At the r²SCAN on r²SCAN+rVV10 geometries level, a surface Zr atom (bonded to 6 O and H; 0.9 Å below the adsorbate-free surface's top heavy atom) beside intact adsorbed SiH3(NiPr2) on bare, unpassivated (-111) surface of the monoclinic polymorph of ZrO2 (surface coverage 0.75 nm⁻²) shows a Bader charge of Zr (ground state) of 2.59 e and a Bader charge of Zr (with the core hole, counting its charge) of 2.61 e.